Computed values

compound & case & method & remark & result \\
\hline
amorphous In-Ga-Zn oxide (In:Ga:Zn = 2:1:3) & H on metal at an O vacancy holding one H (charge -1; with two electrons trapped on metals) & DFT-r2SCAN & such values missed their lab check, which had only other elements; a learned potential made the glass; some sites may ionize in a larger cell; some sites include a lasting rearrangement of the glass; most sites are probably less stable than at charge +1 & absolute ²H quadrupole coupling constant C_Q, averaged over 6 sites 0.064 MHz; lowest absolute value of C_Q(²H) across 6 sites 0.053 MHz; ²H quadrupole coupling e²qQ/h (C_Q), largest magnitude among 6 sites 0.076 MHz; 1σ dispersion in the magnitude of C_Q (e²qQ/h) for ²H over 6 sites 0.008 MHz \\
amorphous InGaZnO4 (cooled at 3 K/ps) & H on metal at an O vacancy holding one H (charge +1) & DFT-r2SCAN & such values missed their lab check, which had only other elements; a learned potential made the glass; some sites include a lasting rearrangement of the glass & size of the quadrupole coupling C_Q of ²H (mean over the 3 sites where it's bonded to 1 In and 1 Ga) 0.077 MHz; size of the quadrupole coupling C_Q of ²H (mean over the 5 sites where it's bonded to 1 In and 1 Zn) 0.047 MHz \\
amorphous indium gallium zinc oxide with an atomic ratio of In:Ga:Zn = 10:1:1 & hydroxyl's H at an O vacancy holding two H (charge +2) & LAK on r2SCAN geometries & such values missed their lab check, which had only other elements; a learned potential made the glass & absolute ²H quadrupole coupling constant C_Q, averaged over 4 sites 0.231 MHz; lowest absolute value of C_Q(²H) across 4 sites 0.121 MHz; ²H quadrupole coupling e²qQ/h (C_Q), largest magnitude among 4 sites 0.301 MHz; 1σ dispersion in the magnitude of C_Q (e²qQ/h) for ²H over 4 sites 0.085 MHz \\
amorphous ternary oxide containing gallium and zinc in a mole ratio of 1 to 2 & H on metal at interstitial H (charge -1) & HSE06 on r2SCAN geometries & such values missed their lab check, which had only other elements; a learned potential made the glass; some sites include a lasting rearrangement of the glass; most sites probably have a lower form & absolute ²H quadrupole coupling constant C_Q, averaged over 8 sites 0.061 MHz; lowest absolute value of C_Q(²H) across 8 sites 0.042 MHz; ²H quadrupole coupling e²qQ/h (C_Q), largest magnitude among 8 sites 0.079 MHz; 1σ dispersion in the magnitude of C_Q (e²qQ/h) for ²H over 8 sites 0.010 MHz \\
amorphous ternary oxide containing indium and gallium in a mole ratio of 3 to 1 & H on metal at an O vacancy holding two H (charge +2) & HSE06 on r2SCAN geometries & such values missed their lab check, which had only other elements; a learned potential made the glass; some sites include a lasting rearrangement of the glass & absolute ²H quadrupole coupling constant C_Q, averaged over 4 sites 0.075 MHz; lowest absolute value of C_Q(²H) across 4 sites 0.043 MHz; ²H quadrupole coupling e²qQ/h (C_Q), largest magnitude among 4 sites 0.101 MHz; 1σ dispersion in the magnitude of C_Q (e²qQ/h) for ²H over 4 sites 0.025 MHz \\
amorphous indium gallium zinc oxide with an atomic ratio of In:Ga:Zn = 1:3:6 & hydroxyl's H at an O vacancy holding two H (charge +2) & LAK on r2SCAN geometries & such values missed their lab check, which had only other elements; a learned potential made the glass; some sites aren't minima in HSE06; some sites include a lasting rearrangement of the glass & absolute ²H quadrupole coupling constant C_Q, averaged over 4 sites 0.250 MHz; lowest absolute value of C_Q(²H) across 4 sites 0.222 MHz; ²H quadrupole coupling e²qQ/h (C_Q), largest magnitude among 4 sites 0.286 MHz; 1σ dispersion in the magnitude of C_Q (e²qQ/h) for ²H over 4 sites 0.031 MHz \\
amorphous ternary oxide containing gallium and zinc in a mole ratio of 5 to 1 & hydroxyl's H at interstitial H (charge +1) & DFT-r2SCAN & such values missed their lab check, which had only other elements; a learned potential made the glass; some sites include a lasting rearrangement of the glass & absolute ²H quadrupole coupling constant C_Q, averaged over 8 sites 0.237 MHz; lowest absolute value of C_Q(²H) across 8 sites 0.111 MHz; ²H quadrupole coupling e²qQ/h (C_Q), largest magnitude among 8 sites 0.294 MHz; 1σ dispersion in the magnitude of C_Q (e²qQ/h) for ²H over 8 sites 0.063 MHz \\
amorphous ternary oxide containing indium and gallium in a mole ratio of 1 to 1 & H on metal at an O vacancy holding one H (charge -1; with two electrons trapped on metals) & DFT-r2SCAN & such values missed their lab check, which had only other elements; a learned potential made the glass; some sites may ionize in a larger cell; most sites are probably less stable than at charge +1 & absolute ²H quadrupole coupling constant C_Q, averaged over 10 sites 0.071 MHz; lowest absolute value of C_Q(²H) across 10 sites 0.048 MHz; ²H quadrupole coupling e²qQ/h (C_Q), largest magnitude among 10 sites 0.093 MHz; 1σ dispersion in the magnitude of C_Q (e²qQ/h) for ²H over 10 sites 0.014 MHz \\
non-crystalline Ga2O3 & H on metal at an O vacancy holding one H (charge -1; with two electrons trapped on metals) & LAK on r2SCAN geometries & such values missed their lab check, which had only other elements; a learned potential made the glass; some sites include a lasting rearrangement of the glass; most sites are probably less stable than at charge +1 & absolute ²H quadrupole coupling constant C_Q, averaged over 12 sites 0.080 MHz; lowest absolute value of C_Q(²H) across 12 sites 0.059 MHz; ²H quadrupole coupling e²qQ/h (C_Q), largest magnitude among 12 sites 0.105 MHz; 1σ dispersion in the magnitude of C_Q (e²qQ/h) for ²H over 12 sites 0.013 MHz; size of the quadrupole coupling C_Q of ²H (mean over the 4 sites where it's bonded to 1 Ga) 0.084 MHz; size of the quadrupole coupling C_Q of ²H (mean over the 8 sites where it's bonded to 2 Ga) 0.078 MHz \\
amorphous indium gallium zinc oxide with an atomic ratio of In:Ga:Zn = 4:2:3 & hydroxyl's H at interstitial H (charge +1) & HSE06 on r2SCAN geometries & such values missed their lab check, which had only other elements; a learned potential made the glass; some sites aren't minima in HSE06; some sites include a lasting rearrangement of the glass & magnitude of the ²H NQCC C_Q, 6-site average for O–H groups bound through O to 1 In and 2 Zn 0.251 MHz \\
amorphous In-Ga-Zn oxide (In:Ga:Zn = 1:2:1) & H on metal at an O vacancy holding two H (charge 0) & DFT-r2SCAN & such values missed their lab check, which had only other elements; a learned potential made the glass; some sites include a lasting rearrangement of the glass & absolute ²H quadrupole coupling constant C_Q, averaged over 8 sites 0.058 MHz; lowest absolute value of C_Q(²H) across 8 sites 0.040 MHz; ²H quadrupole coupling e²qQ/h (C_Q), largest magnitude among 8 sites 0.079 MHz; 1σ dispersion in the magnitude of C_Q (e²qQ/h) for ²H over 8 sites 0.014 MHz \\
amorphous indium gallium zinc oxide with an atomic ratio of In:Ga:Zn = 5:1:6 & H on metal at an O vacancy holding two H (charge +2) & HSE06 on r2SCAN geometries & such values missed their lab check, which had only other elements; a learned potential made the glass; some sites include a lasting rearrangement of the glass & absolute ²H quadrupole coupling constant C_Q, averaged over 4 sites 0.067 MHz; lowest absolute value of C_Q(²H) across 4 sites 0.054 MHz; ²H quadrupole coupling e²qQ/h (C_Q), largest magnitude among 4 sites 0.088 MHz; 1σ dispersion in the magnitude of C_Q (e²qQ/h) for ²H over 4 sites 0.016 MHz \\